[PBEsol, from the optical spectrum] BaBe2SiP [I4mm], wavelength: 800, thickness: 10: plasma energy of the free electrons = 3.80 eV